Computed values

With HSE06 hybrid DFT, we obtain for the (100) surface of TaNb2W8 (C2/m) (7.8 Å film) a calculated VBM–CBM gap of 0.0 eV. With rVV10, we obtain for Zr on the Hf site (ZrHf) (site 2 of 3) in Hf3S4Te2 (P3m1, No. 156) (1 out of 12) a substitution energy E_sub of -0.1 eV. With HISS, we obtain for the (11-20) surface plane of BaMgBiH (barium magnesium bismuth hydride) (P3m1, No. 156) (4.8 Å slab) an electron affinity (EA) of 2.4 eV. With r2SCAN+D3(BJ)-ATM, we obtain for intermetallic W5Mo7 (P2/m, No. 10) a mean density of states in a window of roughly ±0.4 eV centred on EF of 0.526 states/eV per atom. Calculations on Cr on the Ni site (CrNi) in trirutile-type nickel tantalate (1 out of 4) with HISS (remark: doubtful: the moment doesn't fit the electron count, so bands are partly filled on this k-mesh) yield a calculated widest gap in the density of states around EF of 3.910 eV, a calculated E_gap (HOMO-LUMO) of 0.000 eV, a total spin magnetic moment of the cell of 9 μ_B and a max. atomic spin moment ms of 2.831 μ_B. With r2SCAN meta-GGA, we obtain for neutral Pt on the Ta site (PtTa) in intermetallic TaMoCo4Pt2 (Amm2, No. 38) (32-atom host supercell) a mean density of states in a window of roughly ±0.4 eV centred on EF of 0.625 states/eV per atom, a near-EF spin polarization of -0.78 %, a total spin magnetic moment of the cell of 19.6 μ_B and a max. atomic spin moment ms of 1.634 μ_B. With HSE06 hybrid DFT, we obtain for the (100) surface plane of UPAs (P4/nmm, No. 129) (3.8 Å slab) (remark: doubtful: a missing or small moment may come from starting with too little spin, or none) a calculated minimum direct energy gap of 1.419 eV and a max. atomic spin moment ms of 0.000 μ_B. With r2SCAN meta-GGA, we obtain for In on the Si site (InSi) in AlNb4SiC2 (P-6m2, No. 187) (1 out of 4) a mean density of states in a window of roughly ±0.4 eV centred on EF of 0.386 states/eV per atom. With SevenNet-0 (machine-learned potential), we obtain for RbGdTe4 (rubidium gadolinium telluride) (P4/nbm, No. 125) a formation energy from the elements of -1.0 eV atom⁻¹. Calculations on the (100) surface of TaCo3 (I4/mmm) (3.6 Å film) with DFT (PBEsol) yield a mean density of states in a window of roughly ±0.2 eV centred on EF of 1.272 states/eV per atom, a near-EF spin polarization of -55.86 % and a max. atomic spin moment ms of 1.394 μ_B. With MACE-MPA-0 (machine-learned potential), we obtain for PbLa5SiO12 (C2, No. 5) a shear modulus (VRH average) of 46.19 GPa, a Young's modulus E in the Hill approximation of 123.2 GPa, a maximum phonon frequency at Γ (simulation cell) of 590.6 cm^-1, a VRH Poisson's ratio of 0.334, a polycrystalline P-wave velocity of 5.447 km s⁻¹ and a shear sound speed (polycrystalline) of 2.721 km s⁻¹. Calculations on the (001) surface plane of TiTaGe (titanium tantalum germanide) (I4/mmm, No. 139) (7.1 Å slab) with DFT-LDA yield a vacuum work function of 4.0 eV. Calculations on the (010) surface plane of Mg2Nb2O7 (magnesium niobium oxide) (C2/m, No. 12) (13.1 Å slab) with N12-SX yield an electron affinity (EA) of 2.7 eV. With PET-OMat-S (machine-learned potential), we obtain for a neutral Al vacancy (VAl) (site 2 of 4) in Al4InP4As (Imm2, No. 44) (30-atom cell, chemical potentials of the pure elements) a formation energy E_f of 4.0 eV. Calculations on the (100) surface plane of intermetallic Ti4Al (Imma, No. 74) (6.6 Å slab) with r2SCAN meta-GGA yield a vacuum work function of 4.3 eV. With PET-OMAD-S+D3(BJ) (machine-learned potential), we obtain for In3Al3PAs5 (P1, No. 1) a compression modulus of 67 GPa. Calculations on the (010) surface plane of LiPoO2Br (P21/m, No. 11) (6.1 Å slab) with r2SCAN+rVV10 yield a surface energy per unit area of 0.6 J m⁻². Calculations on the (11-20) surface of CuGePS (R3m) (7.5 Å film) with HISS yield a calculated VBM–CBM gap of 1.4 eV. With DFT-LDA, we obtain for the (100) surface plane of MoRuGe4 (molybdenum ruthenium germanide) (P21/m, No. 11) (18.9 Å slab) a vacuum work function of 4.8 eV. Calculations on Fe on the vanadium site (Fe_V) in intermetallic TiVPt6 (P4/mmm, No. 123) (1 out of 4) with r2SCAN meta-GGA yield a mean density of states in a window of roughly ±0.4 eV centred on EF of 0.680 states/eV per atom, a near-EF spin polarization of 23.27 %, a total spin magnetic moment of the cell of 9.683 μ_B and a max. atomic spin moment ms of 3.659 μ_B. Calculations on neutral Ni on the Cu site (NiCu) (next to 4 Ag, 4 Cu and 4 Sn) in intermetallic Ag2Cu3NiSn2 (Pmm2, No. 25) (32-atom host supercell) with HSE06 hybrid DFT yield a mean density of states in a window of roughly ±0.4 eV centred on EF of 0.284 states/eV per atom. With DFT (PBEsol), we obtain for a neutral Ag vacancy in Cs2AgAs (Cmcm) (32-atom cell, from the pure elements) a formation energy E_f of 1.3 eV. With PBEsol+D3(BJ), we obtain for Sb on the Hg site (SbHg) in Li2HgBr4 (lithium mercury bromide) (P-42m, No. 111) (1 out of 4) a total spin magnetic moment of the cell of 1 μ_B and a max. atomic spin moment ms of 0.650 μ_B. With r2SCAN+rVV10, we obtain for Sn2Sb2Te5 (P-3m1, No. 164) a lattice parameter along the a axis of 4.370 Å and a c lattice constant of 17.67 Å.